DFT results

low-density amorphous InGaZnO<sub>4</sub> (5.24 g/cm³), O atom (bonded to 1 Ga and 2 Zn; to 1 In, 1 Ga and 2 Zn without the defect; 3.09 Å from the defect) at interstitial H (charge -1; as a hydroxyl; nearest metals Zn at 2.4 Å, Zn at 2.5 Å, Zn at 2.6 Å, In at 3.1 Å and Ga at 3.3 Å); LAK on r2SCAN geometries (remark: such values missed their lab check; a learned potential made the glass; metals trap two of the electrons, and in HSE06 such forms are almost never as stable as charge +1; includes a lasting rearrangement of the glass); quadrupole coupling C_Q of ¹⁷O: 4.67 MHz